Calculated properties

| Formula | Symmetry | Case | Functional | Remark | Mean electron effective mass [m_e] |
|---|---|---|---|---|---|
| WV2MoO10 | P-4 | - | LDA+U | - | 1.42 |
| ordered In0.25Ga0.25Al0.5N | P3m1, No. 156 | +0.5% [1-100] uniaxial strain | DFT-PBEsol | - | 0.20 |
| In3AlGa2P6 | P31m, No. 157 | - | DFT-PBEsol | - | 0.13 |
| Sn2SeTe | - | sheet, +1% biaxial strain in its plane | DFT-r2SCAN | doubtful: the k-points may have missed a band edge, or a crossing of bands | 0.12 |
| AgGaSeS | I212121, No. 24 | (001) plane strained biaxially by -2% | GLLB-SC | - | 0.14 |
| Pd3Nb2Se8 | Pbam | - | TPSS | - | 0.49 |
| pyrochlore Bi2Sn2O7 | Fd-3m | +1% uniaxial strain along [001] | DFT-PBE | - | 0.39 |
| CaCN2 | R-3m | +2.4% uniaxial strain along [11-20], other dimensions held | SCAN | - | 0.59 |